Calculated properties

Ni₂CuCo₃W₂ [C2]
functional: LAK
remark: doubtful: it includes the strain energy of another functional's geometry
E_mix (ref. W₂Co₃Ni₃ and W₂Co₃Cu₃, both R32): -9.718 meV atom⁻¹